First-principles data

- YMn₉Fe₃ (space group C2/m): r²SCAN Y 4d orbital occupancy per atom 2.4, mean energy of the filled yttrium 4d states measured from the Fermi level -2.17 eV, Mn 3d orbital occupancy per atom 5.6, mean energy of the filled manganese 3d states measured from the Fermi level -3.03 eV, Fe 3d orbital occupancy per atom 6.9, mean energy of the filled iron 3d states measured from the Fermi level -2.22 eV
- La₂Pt₃AgZn₄ (space group P-4m2): r²SCAN La 5d orbital occupancy per atom 2.3, mean energy of the filled lanthanum 5d states measured from the Fermi level -2.75 eV, La 4f orbital occupancy per atom 0.2, mean energy of the filled lanthanum 4f states measured from the Fermi level -2.14 eV, Pt 5d orbital occupancy per atom 9.2, mean energy of the filled platinum 5d states measured from the Fermi level -3.31 eV
- BaHgGa₂Br₈ (space group R-3): r2SCAN+rVV10 Ga 4p orbital occupancy per atom 1.6, Br 4p orbital occupancy per atom 5.4, occupied Br 4p band center relative to the valence band maximum -2.82 eV
- C₃₈H₈F₂₀Mo₂N₂O₈ (space group P-1): r2SCAN+rVV10 N 2p orbital occupancy per atom 3.3, occupied N 2p band center relative to the valence band maximum -5.05 eV, H 1s orbital occupancy per atom 0.6, occupied H 1s band center relative to the valence band maximum -7.03 eV, Mo 4d orbital occupancy per atom 4.5, occupied Mo 4d band center relative to the valence band maximum -1.91 eV
- FrSbF₆ (space group R-3): r²SCAN Sb 5s orbital occupancy per atom 0.6, occupied Sb 5s band center relative to the valence band maximum -6.39 eV, Sb 5p orbital occupancy per atom 0.8, occupied Sb 5p band center relative to the valence band maximum -3.25 eV, F 2p orbital occupancy per atom 5.6, occupied F 2p band center relative to the valence band maximum -1.16 eV
- BaMn₂Ge₂ (space group I4/mmm): r²SCAN Ba 5p orbital occupancy per atom 6.0, mean energy of the filled barium 5p states measured from the Fermi level -13.52 eV, Mn 3d orbital occupancy per atom 5.5, mean energy of the filled manganese 3d states measured from the Fermi level -3.38 eV, Ge 4s orbital occupancy per atom 1.6, mean energy of the filled germanium 4s states measured from the Fermi level -8.65 eV
- Nb₃Rh₂Pd (space group P4/mmm): r²SCAN Nb 4d orbital occupancy per atom 4.1, mean energy of the filled niobium 4d states measured from the Fermi level -2.37 eV, Rh 4d orbital occupancy per atom 8.2, mean energy of the filled rhodium 4d states measured from the Fermi level -3.01 eV, Pd 4d orbital occupancy per atom 9.2, mean energy of the filled palladium 4d states measured from the Fermi level -3.70 eV
- HfTiPd₆ (space group P4/mmm): r²SCAN Hf 5d orbital occupancy per atom 2.7, mean energy of the filled hafnium 5d states measured from the Fermi level -3.96 eV, Ti 3d orbital occupancy per atom 2.6, mean energy of the filled titanium 3d states measured from the Fermi level -3.06 eV, Pd 4d orbital occupancy per atom 9.3, mean energy of the filled palladium 4d states measured from the Fermi level -3.90 eV
- Ce₂TaS₆ (space group P2₁/c): r²SCAN Ce 5d orbital occupancy per atom 1.9, Ce 4f orbital occupancy per atom 1.1, mean energy of the filled cerium 4f states measured from the Fermi level -0.85 eV, Ta 5d orbital occupancy per atom 3.5, S 3p orbital occupancy per atom 4.5, mean energy of the filled sulfur 3p states measured from the Fermi level -2.68 eV
- Ti₃Ag (space group Pm-3n): r²SCAN Ti 3d orbital occupancy per atom 3.0, mean energy of the filled titanium 3d states measured from the Fermi level -1.09 eV, Ag 4d orbital occupancy per atom 9.6, mean energy of the filled silver 4d states measured from the Fermi level -5.59 eV
- CrMnAl₂₄ (space group C2/m): r²SCAN Cr 3d orbital occupancy per atom 5.6, mean energy of the filled chromium 3d states measured from the Fermi level -1.61 eV, Mn 3d orbital occupancy per atom 6.1, mean energy of the filled manganese 3d states measured from the Fermi level -1.96 eV, Al 3p orbital occupancy per atom 2.1, mean energy of the filled aluminum 3p states measured from the Fermi level -4.07 eV
- Ca₅Al₂ (space group Ibam): r²SCAN Al 3p orbital occupancy per atom 3.8, mean energy of the filled aluminum 3p states measured from the Fermi level -0.94 eV
- Y₂Zn₆Sn₃ (space group P-62m): r²SCAN Y 4d orbital occupancy per atom 2.4, mean energy of the filled yttrium 4d states measured from the Fermi level -2.50 eV, Zn 3d orbital occupancy per atom 10, mean energy of the filled zinc 3d states measured from the Fermi level -8.05 eV, Sn 5s orbital occupancy per atom 1.5, mean energy of the filled tin 5s states measured from the Fermi level -8.37 eV
- GeH₃Cl (space group Cmc2₁): r2SCAN+rVV10 Cl 3p orbital occupancy per atom 5.4, occupied Cl 3p band center relative to the valence band maximum -1.43 eV
- Ce₂NiN₂ (space group I4/mmm): r²SCAN Ce 5d orbital occupancy per atom 1.8, mean energy of the filled cerium 5d states measured from the Fermi level -3.02 eV, Ce 4f orbital occupancy per atom 1.0, mean energy of the filled cerium 4f states measured from the Fermi level -0.91 eV, Ni 3d orbital occupancy per atom 8.7, mean energy of the filled nickel 3d states measured from the Fermi level -2.02 eV
- Tb4Ni10Ga21 (space group C2/m): r²SCAN Tb 5d orbital occupancy per atom 2.5, mean energy of the filled terbium 5d states measured from the Fermi level -2.99 eV, Ni 3d orbital occupancy per atom 8.9, mean energy of the filled nickel 3d states measured from the Fermi level -2.15 eV, Ga 4s orbital occupancy per atom 1.1, mean energy of the filled gallium 4s states measured from the Fermi level -6.74 eV
- Hf₄AuC₂N (space group R-3m): r²SCAN Hf 5d orbital occupancy per atom 2.7, mean energy of the filled hafnium 5d states measured from the Fermi level -3.55 eV, Au 5d orbital occupancy per atom 9.5, mean energy of the filled gold 5d states measured from the Fermi level -4.80 eV, C 2p orbital occupancy per atom 3.4, mean energy of the filled carbon 2p states measured from the Fermi level -3.62 eV
- Y₄CAsSe₂ (space group P2/m): r²SCAN Y 4d orbital occupancy per atom 1.9, C 2p orbital occupancy per atom 3.4, mean energy of the filled carbon 2p states measured from the Fermi level -2.06 eV, As 4s orbital occupancy per atom 1.4, mean energy of the filled arsenic 4s states measured from the Fermi level -11.33 eV, As 4p orbital occupancy per atom 3.9
- CaYAgTe₃ (space group P2₁/m): r2SCAN+rVV10 Ag 4d orbital occupancy per atom 9.9, occupied Ag 4d band center relative to the valence band maximum -4.45 eV, Y 4d orbital occupancy per atom 1.9, Te 5s orbital occupancy per atom 1.8, occupied Te 5s band center relative to the valence band maximum -10.89 eV, Te 5p orbital occupancy per atom 4.9
- AgTeSeO₆ (space group P-31c): r²SCAN Se 4p orbital occupancy per atom 1.8, mean energy of the filled selenium 4p states measured from the Fermi level -7.56 eV, O 2p orbital occupancy per atom 4.8, mean energy of the filled oxygen 2p states measured from the Fermi level -4.41 eV
- VFe3Rh4 (space group Pmma): r²SCAN V 3d orbital occupancy per atom 3.7, mean energy of the filled vanadium 3d states measured from the Fermi level -2.42 eV, Fe 3d orbital occupancy per atom 6.4, mean energy of the filled iron 3d states measured from the Fermi level -3.87 eV, Rh 4d orbital occupancy per atom 8.4, mean energy of the filled rhodium 4d states measured from the Fermi level -3.30 eV
- C₁₆H₁₃NO₆W (space group P-1): r2SCAN+rVV10 N 2p orbital occupancy per atom 2.8, occupied N 2p band center relative to the valence band maximum -5.54 eV, H 1s orbital occupancy per atom 0.7, occupied H 1s band center relative to the valence band maximum -5.83 eV, W 5d orbital occupancy per atom 5.1, occupied W 5d band center relative to the valence band maximum -2.14 eV
- CaCuGa₅ (space group P4/mmm): r²SCAN Cu 3d orbital occupancy per atom 9.6, mean energy of the filled copper 3d states measured from the Fermi level -4.07 eV, Ga 4s orbital occupancy per atom 1.3, mean energy of the filled gallium 4s states measured from the Fermi level -6.07 eV, Ga 4p orbital occupancy per atom 2.1, mean energy of the filled gallium 4p states measured from the Fermi level -3.47 eV
- Cs2RbI3 (space group P-3m1): r2SCAN+rVV10 Cs 5p orbital occupancy per atom 6.0, occupied Cs 5p band center relative to the valence band maximum -6.85 eV, Rb 4p orbital occupancy per atom 6.0, occupied Rb 4p band center relative to the valence band maximum -9.35 eV, I 5p orbital occupancy per atom 5.8, occupied I 5p band center relative to the valence band maximum -0.37 eV